Q: What does r2SCAN meta-GGA give for CsKSeF6 (space group P312)?
A: The formation energy is -2.35 eV/atom.

Q: What does optPBE-vdW give for Ti₂ZnSn (space group I-4m2)?
A: The formation energy is -0.21 eV/atom.

Task: estimate the rMS-RPBEl result for ScAuTe2 (space group R3m).
Answer: formation energy -0.79 eV/atom

Q: What does DFT (PBEsol) give for NaInTe₂ (space group I-42d)?
A: The formation energy is -0.52 eV/atom.

Task: estimate the HSE06 hybrid DFT result for SrAgIn (space group Imm2).
Answer: formation energy -0.41 eV/atom

Q: What does vdW-DF-C09 give for Na2NiZnO4 (space group P2/m) (remark: doubtful: it includes the strain energy of another functional's geometry)?
A: The formation energy is -1.47 eV/atom.

Task: estimate the RPA@r²SCAN result for CsAlSi (space group P-6m2).
Answer: formation energy -0.10 eV/atom

Task: estimate the optB88-vdW result for ZrTaB4 (space group Immm).
Answer: formation energy -0.88 eV/atom

Q: What does RPA@r²SCAN give for VRh (space group P2/m)?
A: The formation energy is -0.42 eV/atom.

Q: What does DFT (PBEsol) give for TaRhPtZn (space group I-4m2)?
A: The formation energy is -0.61 eV/atom.

Q: What does r2SCAN meta-GGA give for In₄Al₂NSb₂As₃ (space group Pm)?
A: The formation energy is -0.21 eV/atom.

Task: estimate the r2SCAN meta-GGA result for Ba₂PbSrO₄ (space group Cmmm).
Answer: formation energy -2.37 eV/atom

Q: What does r²SCAN+SOC give for LaGa3Al (space group I4mm)?
A: The formation energy is -0.53 eV/atom.

Q: What does r²SCAN-L give for Ti₄Fe (space group I4/m)?
A: The formation energy is -0.12 eV/atom.

Task: estimate the r2SCAN meta-GGA result for KLaSrF₆ (space group P3) (remark: doubtful).
Answer: formation energy -4.10 eV/atom

In the lab, BaN2 (C2/c) shows a formation enthalpy of -41 kcal/mol (298 K).
Task: estimate the r2SCAN meta-GGA result for BaN₂ (space group C2/c).
Answer: formation energy -0.66 eV/atom

Task: estimate the vdW-DF3-opt2 result for HfZrTa2V4Ge4 (space group I4mm).
Answer: formation energy -0.54 eV/atom

Q: What does r2SCAN meta-GGA give for Sr₂Pt₂InSi (space group P4mm)?
A: The formation energy is -0.76 eV/atom.

Q: What does AM05 give for VCrPt4 (space group Pmmm) (remark: doubtful: it includes the strain energy of another functional's geometry)?
A: The formation energy is -0.36 eV/atom.

Task: estimate the MS0 result for NbRuRhGa (space group F-43m).
Answer: formation energy -0.55 eV/atom

Task: estimate the BEEF-vdW result for LaGaOSe₂ (space group Pbcm).
Answer: formation energy -1.82 eV/atom

Task: estimate the PET-OMAD-S (machine-learned potential) result for Hf₂Ta₂CN (space group Cmmm).
Answer: formation energy -0.90 eV/atom

Task: estimate the DFT (PBEsol) result for InAlSb2 (space group Pmmn).
Answer: formation energy 0.01 eV/atom

Task: estimate the r2SCAN meta-GGA result for TaNbAg3 (space group Cmcm).
Answer: formation energy 0.30 eV/atom

Q: What does r2SCAN meta-GGA give for NiZnAl (space group P4₂/mmc)?
A: The formation energy is -0.33 eV/atom.

Task: estimate the DFT (PBEsol) result for W7Ir (space group Pm-3).
Answer: formation energy 0.01 eV/atom

Task: estimate the HSE06 hybrid DFT result for Sr2Ni2In5Sn (space group C2).
Answer: formation energy -0.38 eV/atom

Task: estimate the r2SCAN meta-GGA result for InB₄PSb₃As (space group P1).
Answer: formation energy 0.23 eV/atom

Task: estimate the PET-MAD-S 1.6 (machine-learned potential) result for CaAg₂S₂ (space group P-3m1).
Answer: formation energy -1.06 eV/atom

Q: What does PBEsol+D3(BJ) give for Zn₆S₅O (space group Pm) (remark: doubtful: it includes the strain energy of another functional's geometry)?
A: The formation energy is -0.91 eV/atom.

Task: estimate the r2SCAN meta-GGA result for Au2AgZn (space group P4/mmm).
Answer: formation energy -0.16 eV/atom

Task: estimate the DFT-LDA result for Sc₂SeTe₂ (space group R-3m) (remark: doubtful: it includes the strain energy of another functional's geometry).
Answer: formation energy -1.32 eV/atom